compound  system  functional  charge of the departing Sb atom in the intrinsic atomic orbital basis [e]
the second transition state in the aqueous cleavage of the Al-Sb bond of Al(OH)2(H2O)-SbH2 (a cluster model of AlSb) by acid hydrolysis with H3O⁺  3 further explicit waters, etchant at 1 mol/L, hydrolysis; at this point: H transfer  ωB97M-V/SMD//B3LYP-D4  -0.14